[HSE06 hybrid DFT] ordered Hf0.75Zr0.25O2 (114) surface (space group I-42m), top layer a half layer of O, then a half layer of O and 2 Hf, from the bulk band edges: conduction band minimum below the vacuum level = 2.89 eV